DFT results

CdLi2SiS4(120) [Pmn21, #31], Li-terminated, with S, Cd, half a layer of S and S beneath by r2SCAN → computed gap at face 3.09 eV
C14 Mg2Y(10-11) [P63/mmc, #194], terminated by 2 Mg, with Mg beneath and, on the other side, Y-terminated, with YMg beneath by r2SCAN → mean surface energy 1.03 J/m², mean tensile surface stress averaged over directions 0.3 N/m
Ca0.369Mg0.631O [Fm-3m, #225], random alloy by r2SCAN → formation energy -3.0 eV per atom
ZrHfO4 [Pc, #7], Y_{Zr}–Y_{Zr} pair, alloy in an ordered configuration by r2SCAN → binding energy (positive if they attract) (Y_Zr(0) + Y_Zr(0) → Y_Zr–Y_Zr(0)) 0.18 eV, binding energy (positive if they attract) (Y_Zr(-1) + Y_Zr(-1) → Y_Zr–Y_Zr(-2)) -0.17 eV
Mg3BN3 [P63/mmc], (10-10) surface, ending in Mg2N over Mg2B2N4, from the bulk band edges by HSE06 → ionization energy 4.5 eV
anatase TiO2 [I41/amd, #141], point defect Mo_{Ti}, at the defect's most favorable μ limit by r2SCAN with HSE06 band edges (remark: further charges may be stable) → formation energy with Fermi level at valence band top (charge +2) -5.27 eV, formation energy with Fermi level at valence band top (charge +1) -2.38 eV, formation energy with Fermi level at valence band top (charge 0) 1.03 eV
B2AsP [P-4m2, #115], point defect As_{B} by r2SCAN with HSE06 band edges → unpaired electrons (charge +2) 0.00, unpaired electrons (charge +1) 1, unpaired electrons (charge 0) 0.00
CaB2O(OH)6·2H2O(100) [P-1, #2], H-terminated, with O beneath by r2SCAN+rVV10 → filled surface states above valence top 0.34 eV, empty surface states below conduction bottom 0.10 eV, tensile surface stress averaged over directions -0.1 N/m
Hf3TiO8 [P-1], (10-2) surface, ending in 5 O over Hf2O, from the bulk band edges by HSE06 → ionization energy 7.2 eV
WScO4(131) [Cmmm, #65], O-terminated, with O and ScW beneath, from the bulk band edges by r2SCAN+U → electron affinity 3.5 eV
CuGaTeSe [Cc], N on Te's site, in the growth that favours it most by r2SCAN+rVV10 with HSE06 band edges → formation energy with Fermi level in mid gap 2.01 eV
AuAsS [Pca21, #29], point defect F_{S} by r2SCAN+rVV10 with HSE06 band edges → zero phonon line (electron capture at charge 0) 0.51 eV, relaxation energy (electron capture at charge 0) 0.20 eV, mean phonon energy (electron capture at charge 0) 14 meV, classical barrier to nonradiative capture (electron capture at charge 0) 0.12 eV, emission peak if radiative (electron capture at charge 0) 0.31 eV, emission width at 300 K (electron capture at charge 0) 0.24 eV
As2SeS2(110) [P21/c, #14], As-terminated, with Se beneath by r2SCAN+rVV10 → outer atoms move out from slab middle (As) 0.16 Å
4H-SiC [P63mc], Y on C's site, site 2a at 0 0 0.19 by r2SCAN with HSE06 band edges (remark: further charges may be stable) → emission width at 300 K (hole capture at charge -1) 0.35 eV
Ru4Sr7O19(001) [C2/m, #12], Sr-terminated, with O beneath by r2SCAN → tensile surface stress averaged over directions 0.6 N/m
Hg2P3Cl [C2/c], Cl vacancy, in the growth that favours it most by r2SCAN with HSE06 band edges → formation energy with Fermi level at valence band top (charge +1) -0.69 eV, formation energy with Fermi level at valence band top (charge 0) 1.00 eV, formation energy with Fermi level at valence band top (charge -1) 1.59 eV